Calculated properties

With PET-OMat-S (machine-learned potential), we obtain for Pb5C4Ge [I-4m2] (+1% biaxial strain in the (001) plane) a frequency of the lowest Γ-point optical mode (negative values denote imaginary frequencies) of 37.83 cm-1.
With MACE-MPA-0 (machine-learned potential), we obtain for Al5CoLa [P4/mmm] (P = 6 GPa) a frequency of the lowest Γ-point optical mode (negative values denote imaginary frequencies) of 132.8 cm-1.
Calculations on YZnAsS [R-3m] with PET-OMAD-S+D3(BJ) (machine-learned potential) yield a frequency of the lowest Γ-point optical mode (negative values denote imaginary frequencies) of 56.92 cm-1.
With SevenNet-0 (machine-learned potential), we obtain for CuRuTi2 [P4/mmm] a frequency of the lowest Γ-point optical mode (negative values denote imaginary frequencies) of 37.39 cm-1.